DFT results

Task: estimate the r²SCAN with spin–orbit coupling result for TlTbS2 (R-3m).
Answer: thermopower S (undoped, T = 900 K) 446 μV K⁻¹

Task: estimate the r²SCAN+rVV10 and r²SCAN result for P2Se3 (P21/c).
Answer: ν of the strongest IR band 297 1/cm, maximum IR mode intensity 185 km/mol, IR intensity summed over all modes 581 km/mol and highest polar longitudinal optical phonon frequency 397 1/cm